DFT results

When a sheet of BiSb3S6 is calculated with GGA-PBE, the average nearest-neighbor distance is 2.515 Å, the vertical distance between the top and bottom atoms is 6.074 Å, the lattice parameter a is 3.864 Å, the lattice parameter b is 20.44 Å and the avg. 1NN shell distance (S site) is 2.583 Å.
We ran GGA-PBEsol on Mg2AsCl (R3m, No. 160) (+3% equibiaxial strain in (0001), other strain components zero) and found that its average nearest-neighbor distance is 2.574 Å, its minimum first-shell distance around Cl is 2.724 Å and its first-shell Cl bond distance (max.) is 2.753 Å.
When a sheet of ordered NbS0.5Se1.5 (at the lattice parameters of Re2SSe3) is calculated with GGA-PBEsol, the average nearest-neighbor distance is 2.502 Å, the vertical distance between the top and bottom atoms is 3.589 Å and the avg. 1NN shell distance (Nb site) is 2.702 Å.
We ran GGA-PBEsol on ordered Ga0.5Al1.5O3 (Cm, No. 8) (+2.4% [100]/[010] shear strain) and found that its average nearest-neighbor distance is 1.817 Å, its minimum first-shell distance around Al is 1.776 Å and its first-shell Al bond distance (max.) is 2.028 Å.
When In2Al3NP4 (R3m, No. 160) (at the lattice parameters of In2Al3NAs4) is calculated with GGA-PBEsol, the average nearest-neighbor distance is 2.346 Å and the mean distance between the phosphorus site and the 4 closest atoms is 2.491 Å.
When ordered Hf0.5Ti0.5NbN2 (P2/m, No. 10) (uniaxial strain ∥ [010]: +2%, transverse dimensions constant) is calculated with GGA-PBEsol, the average nearest-neighbor distance is 2.168 Å, the minimum first-shell distance around Nb is 2.189 Å and the first-shell Nb bond distance (max.) is 2.248 Å.
When Cr3NiBi4 (P-3m1, No. 164) (at the lattice parameters of Cr3NiSb4) is calculated with r²SCAN, the average nearest-neighbor distance is 2.718 Å and the mean distance between the bismuth site and the 6 closest atoms is 2.740 Å.
We ran GGA-PBEsol on Hf3Zn (Pmm2, No. 25) (at the lattice parameters of Ta3Zn) and found that its average nearest-neighbor distance is 2.815 Å and its mean distance between the hafnium site and the 12 closest atoms is 2.890 Å.
When TaRu3N4 (P-3m1) (on the lattice of TaMo3N4) is calculated with GGA-PBE, the average nearest-neighbor distance is 2.091 Å and the mean distance between the ruthenium site and the 6 closest atoms is 2.243 Å.
When Ta3Al5 (Pmmm, No. 47) (+3.6% [010]/[100] shear strain) is calculated with GGA-PBE, the average nearest-neighbor distance is 2.755 Å, the minimum first-shell distance around Ta is 2.738 Å and the first-shell Ta bond distance (max.) is 3.015 Å.
When a sheet of BiAsTa2O4S4 is calculated with GGA-PBEsol, the average nearest-neighbor distance is 2.108 Å, the vertical distance between the top and bottom atoms is 2.679 Å, the lattice parameter a is 6.694 Å, the lattice parameter b is 12.87 Å and the mean distance between the arsenic site and the 3 closest atoms is 2.302 Å.
We ran GGA-PBE on ordered Ba0.5Sr0.5TiO3 (Fm-3m, No. 225) (-4.5% equibiaxial strain in (001), other strain components zero) and found that its average nearest-neighbor distance is 2.078 Å, its minimum first-shell distance around Sr is 2.691 Å and its first-shell Sr bond distance (max.) is 2.755 Å.
When YScTa2O8 (I-4, No. 82) (at the lattice parameters of LaScTa2O8) is calculated with GGA-PBE, the average nearest-neighbor distance is 1.978 Å and the mean distance between the yttrium site and the 8 closest atoms is 2.404 Å.
We ran PBE+D3(BJ) on ordered AlTe0.25Se0.5S0.25 (P3m1, No. 156) (+0.75% [1-100]/[11-20] shear strain) and found that its average nearest-neighbor distance is 2.470 Å, its minimum first-shell distance around S is 2.375 Å and its first-shell S bond distance (max.) is 2.382 Å.
When SiO2 (I-4m2, No. 119) (+1.5% equibiaxial strain in (100), other strain components zero) is calculated with GGA-PBEsol, the average nearest-neighbor distance is 1.632 Å, the minimum first-shell distance around Si is 1.626 Å and the first-shell Si bond distance (max.) is 1.642 Å.
When Fe3PbSn (R-3m, No. 166) (+1.8% [0001]/[1-100] shear strain) is calculated with GGA-PBE, the average nearest-neighbor distance is 2.614 Å, the minimum first-shell distance around Fe is 2.519 Å and the first-shell Fe bond distance (max.) is 2.888 Å.
We ran GGA-PBE on TaNbCo3Ga (P-6m2) (-2.4% uniaxial strain along [0001], other dimensions held) and found that its average nearest-neighbor distance is 2.473 Å, its minimum first-shell distance around Ga is 2.381 Å and its first-shell Ga bond distance (max.) is 2.384 Å.
We ran GGA-PBEsol on Si2N2O (Cmc21) (-3.6% biaxial strain in the (010) plane, other dimensions held) and found that its average nearest-neighbor distance is 1.655 Å, its minimum first-shell distance around O is 1.622 Å and its first-shell O bond distance (max.) is 1.622 Å.
When CuCNSe (R3m, No. 160) (at the lattice parameters of CuCNS) is calculated with GGA-PBEsol, the average nearest-neighbor distance is 1.483 Å and the avg. 1NN shell distance (Se site) is 1.791 Å.
We ran GGA-PBE on Nb5Si3 (I4/mcm, No. 140) (at the lattice parameters of Nb5Ge3) and found that its average nearest-neighbor distance is 2.610 Å and its avg. 1NN shell distance (Si site) is 2.706 Å.
When HfO2 (P42/nmc) (+3% uniaxial strain along [001], other dimensions held) is calculated with GGA-PBEsol, the average nearest-neighbor distance is 2.048 Å, the minimum first-shell distance around Hf is 2.048 Å and the first-shell Hf bond distance (max.) is 2.048 Å.
We ran GGA-PBEsol on Mo6Al7 (R-3m, No. 166) (uniaxial strain ∥ [11-20]: +1.6%, transverse dimensions constant) and found that its average nearest-neighbor distance is 2.540 Å, its minimum first-shell distance around Al is 2.481 Å and its first-shell Al bond distance (max.) is 2.994 Å.
When a sheet of ordered BiAsSe1.5Te0.5S is calculated with GGA-PBE, the average nearest-neighbor distance is 2.683 Å, the vertical distance between the top and bottom atoms is 7.082 Å, the lattice parameter a is 3.982 Å, the lattice parameter b is 6.994 Å and the mean distance between the arsenic site and the 6 closest atoms is 2.779 Å.
When KLaCrO3 (C2, No. 5) (+2.4% equibiaxial strain in (001), other strain components zero) is calculated with GGA-PBEsol, the average nearest-neighbor distance is 2.122 Å, the minimum first-shell distance around Cr is 1.946 Å and the first-shell Cr bond distance (max.) is 2.014 Å.
When W2MoO9 (P-3m1) (+1.6% uniaxial strain along [0001], other dimensions held) is calculated with GGA-PBEsol, the average nearest-neighbor distance is 1.909 Å, the minimum first-shell distance around W is 1.914 Å and the first-shell W bond distance (max.) is 1.914 Å.
We ran LDA on ordered Ba0.5Ca0.5ZrO3 (P4/mmm, No. 123) and found that its average nearest-neighbor distance is 2.201 Å, its lattice parameter a is 4.095 Å, its lattice constant c is 8.184 Å and its mean distance between the zirconium site and the 6 closest atoms is 2.047 Å.
When LuB4 (P4/mbm, No. 127) (at the lattice parameters of YB4) is calculated with r²SCAN, the average nearest-neighbor distance is 1.902 Å and the mean distance between the lutetium site and the 18 closest atoms is 2.820 Å.
When InAs (P63mc, No. 186) (at the lattice parameters of InSb) is calculated with GGA-PBEsol, the average nearest-neighbor distance is 2.814 Å and the mean distance between the arsenic site and the 4 closest atoms is 2.820 Å.
When MgSnO2 (Cm) (on the lattice of MgZnO2) is calculated with GGA-PBE, the average nearest-neighbor distance is 1.990 Å and the mean distance between the tin site and the 4 closest atoms is 2.222 Å.
When a sheet of BiInSb4Te9 (-1.6% equibiaxial in-plane strain) is calculated with GGA-PBEsol, the average nearest-neighbor distance is 2.973 Å, the vertical distance between the top and bottom atoms is 7.517 Å, the minimum first-shell distance around Sb is 2.905 Å and the first-shell Sb bond distance (max.) is 3.158 Å.
We ran rev-vdW-DF2 on Nb2Si3C3Sn2 (P3m1, No. 156) (at the lattice parameters of Ge2Si3C3Sn2) and found that its average nearest-neighbor distance is 2.124 Å and its avg. 1NN shell distance (Nb site) is 2.704 Å.
When a sheet of GeTe is calculated with GGA-PBE, the average nearest-neighbor distance is 2.738 Å, the vertical distance between the top and bottom atoms is 3.041 Å, the lattice parameter a is 4.239 Å, the lattice parameter b is 4.381 Å and the mean distance between the tellurium site and the 3 closest atoms is 2.831 Å.